r2SCAN run on Mg14AgSb [#187] finished: lattice constant a = 6.271 Å, lattice constant c = 10.22 Å, density = 2.718 g/cm³, mean distance to the nearest neighbour = 3.091 Å, shortest distance from Ag to its first shell of neighbours = 3.071 Å, longest distance from Ag to its first shell of neighbours = 3.136 Å
SevenNet-0 (machine-learned potential) run on SnSi2Ge3 [Imm2], +1% uniaxial strain along [001], other dimensions held finished: lowest optical phonon at the zone centre (negative if imaginary) = 66.63 cm⁻¹